gaseous Co(C2Me2)(CO)(NO) (name: (2-butyne)(carbonyl)(nitrosyl)cobalt) was studied in binary-encounter-Bethe (BEB) theory on G0W0 levels//ωB97X-D3(BJ) (remark: not checked against measurements; spin-contaminated), where its total electron-impact ionization cross section at 8 eV equals 0.00720 Å², its total electron-impact ionization cross section at 10 eV equals 0.498 Å², its total electron-impact ionization cross section at 12 eV equals 1.36 Å², its total electron-impact ionization cross section at 15 eV equals 2.68 Å², its total electron-impact ionization cross section at 20 eV equals 6.47 Å² and its total electron-impact ionization cross section at 30 eV equals 12.5 Å².